compound, system, theory, remark, Ge 3d5/2 core-level shift (CLS) from the line of Ge with bonds to 3 H and to Ge in gas-phase Ge2H6 [eV]
amorphous SiO2 with 4.1 OH groups/nm², "Ge atom (in GeH2; bonded to 2 H, and to 2 O of the surface) of the adsorbed product of the step O-H* + O-GeH3* → (O)2GeH2* + H2 (earlier: Ge2H6 binds at O-H and loses GeH3 as GeH4; GeH3 = germyl), coverage 0.69 × 10¹⁴ cm⁻²", PBEsol ΔSCF on r2SCAN+rVV10 geometries, "not checked against measurements; one small patch, and a learned potential made the glass; the surface is metastable, as it has a lower form; a 3p hole stands in for the 3d one; the product may have lower forms", 1.33